Mg2ZnHgSSe3 (space group Pm) | HSE06 (remark: doubtful: it includes the strain energy of another functional's geometry) | excess enthalpy over a mechanical mixture of Pm Mg₃HgSSe₃ and Pm Zn₃HgSSe₃: -8.779 meV atom⁻¹